crystal, symmetry, system, method, remark, result
monoclinic Ta2NbIn2Se6, "C2, no. 5", "Pb_Ta center, 1 in 6", DFT-PBEsol, -, average DOS within approximately ±0.4 eV of the Fermi level 0.290 states/eV per atom
orthorhombic PbGaBO4, "Pnma, no. 62", "Ge_Ga center, 1 in 4", mBEEF, -, calculated largest energy gap near the Fermi level 2.694 eV; calculated energy gap between occupied and unoccupied states 0.000 eV
SrCrNiP2, I-4m2, "neutral C interstitial, 25-atom cell, from the pure elements", DFT-HSE06, doubtful: it includes the strain energy of another functional's geometry, ΔEf 1.23 eV
monoclinic Li2CaI4, "C2/m, no. 12", "(1 1 0) surface plane, 4.3 Å film", TASK, -, VBM depth below vacuum 6.80 eV